Simulation summary

Crystal & Space group & Method & Energy of formation [eV/atom] & measured \\
\hline
B4Hf2NNb & P6_3/mmc & DFT (r2SCAN) & -1.17 & - \\
Al3FeZr2 & P6_3/mmc & DFT (r2SCAN) & -0.51 & - \\
CsCu2F7 & P4/mmm & DFT (r2SCAN) & -1.97 & - \\
Br3CdTl & Cmcm & r2SCAN+rVV10 & -1.02 & - \\
Au2O5P & P-1 & r2SCAN+rVV10 & -1.09 & - \\
W7Os3B2C6 & P3m1 & DFT (r2SCAN) & -0.13 & - \\
BeF4Ge & P2_1/m & r2SCAN+rVV10 & -2.83 & - \\
germania & Pnma & r2SCAN+rVV10 & -1.83 & GeO2 (phase not stated): formation enthalpy -128.6 kcal/mol (298 K) \\
ordered Rb1.5Li0.5S & P2_1/m & DFT (r2SCAN) & -1.26 & - \\
KNi4Sb2 & R-3m & r2SCAN+rVV10 & -0.23 & - \\
BiPtSr & Pnma & DFT (PBE) & -0.77 & - \\
AlFeO5Sr2 & Ima2 & r2SCAN+U & -2.83 & - \\
Lu2Co17 & R-3m & DFT (r2SCAN) & -0.09 & - \\
Li8O7Sb2 & Cm & DFT (r2SCAN) & -1.86 & - \\
Sr4Fe3ZrO12 & R-3 & r2SCAN+U & -2.57 & - \\
Fe4CuAl8 & I4/mmm & DFT (r2SCAN) & -0.25 & - \\